Calculated properties

* CrF$_{2}$ (010) in P2$_{1}$/c, d$_{slab}$ = 6.9 Å: PBEsol theoretical band gap 0.00 eV